Simulation summary

Within DFT-r2SCAN, Ga3Pd4Hf [R-3m] is found to have an E_f of -0.64 eV per atom.
Within DFT (LDA), Al3CuNb2 [R-3m] (remark: doubtful: it includes the strain energy of another functional's geometry) is found to have an E_f of -0.41 eV per atom.
Cd6OTe5 [P3m1] was studied in DFT-r2SCAN, where its E_f equals -0.53 eV per atom.
CuIn2PSe2 [I-4m2] was studied in WC (remark: doubtful: it includes the strain energy of another functional's geometry), where its E_f equals -0.33 eV per atom.
Within PET-MAD-S 1.6 (machine-learned potential), Al2CuAsSe2 [I-4m2] is found to have an E_f of -0.70 eV per atom.
P2Se5 [C2/m] was studied in RPA@r2SCAN (remark: doubtful: it includes the strain energy of another functional's geometry), where its E_f equals 0.04 eV per atom.
Within SevenNet-0 (machine-learned potential), HoAgRb2F6 [P4/mcc] is found to have an E_f of -2.94 eV per atom.
Within SCAN, Sn2CdPb5Se8 [Cm] (remark: doubtful: it includes the strain energy of another functional's geometry) is found to have an E_f of -0.54 eV per atom.
VTiGe2Si2 [F222] was studied in DFT (LDA), where its E_f equals -0.46 eV per atom.
PdNi6Ge4 [P3m1] was studied in MACE-MPA-0 (machine-learned potential), where its E_f equals -0.24 eV per atom.
SnY4Te4 [C2/m] was studied in DFT-r2SCAN, where its E_f equals -1.54 eV per atom.
Sn4PtNiFe2Ta4 [I-4] was studied in AM05, where its E_f equals -0.30 eV per atom.
Within DFT-HSE06, Sn4InCu2Au [P-3m1] is found to have an E_f of -0.01 eV per atom.
Co4Cu3Si [I4/mmm] was studied in PET-OMat-S (machine-learned potential), where its E_f equals 0.02 eV per atom.
SnMnAgTlI6 [R3] was studied in DFT-HSE06, where its E_f equals -0.67 eV per atom.
Within DFT (LDA), Mg4Rb2Cs2Sb3As [I4mm] is found to have an E_f of -0.65 eV per atom.
Within optB86b-vdW, V8Pt [I4/mmm] (remark: doubtful: it includes the strain energy of another functional's geometry) is found to have an E_f of -0.21 eV per atom.
Within DFT (LDA), Sn2Te3 [R-3m] (remark: doubtful: it includes the strain energy of another functional's geometry) is found to have an E_f of -0.14 eV per atom.
distrontium iridium tetroxide (Sr2IrO4) [I4/mmm] was studied in DFT-HSE06, where its E_f equals -1.97 eV per atom.
Within DFT-PBEsol, Ti3WS4Se4 [R3m] is found to have an E_f of -1.02 eV per atom.
Within DFT (LDA), Ru8Pd [I4/mmm] (remark: doubtful: it includes the strain energy of another functional's geometry) is found to have an E_f of 0.14 eV per atom.
C5H10N2O2 [C2/c] was studied in r2SCAN+D3(BJ), where its E_f equals -0.26 eV per atom.
Pb3PdP4 [I-42m] was studied in DFT-PBEsol, where its E_f equals 0.12 eV per atom.
Within DFT-r2SCAN, CdInTlGeS4 [I222] is found to have an E_f of -0.54 eV per atom.